Computed values

At the r2SCAN+rVV10 level, isopropoxodimethylaluminium adsorbed on a full inhibitor layer of butanethiol (bound by BuSH → C4H9* + S* + ½ H2; 2.7 per nm²), less one molecule per cell, on clean tungsten (110) surface (in-plane cell area 1.48 nm²) shows a d(Al_ads–W_surf), shortest of 2.79 Å, a d(O_ads–W_surf), shortest of 2.10 Å, a precursor Al height above the top non-hydrogen atom of the undisturbed layer of -2.1 Å and an adsorbate net charge from Bader analysis of -0.09 e.